- moschelite (dimercury diiodide): r2SCAN+rVV10 energy separation between the two highest valence bands 0.17 eV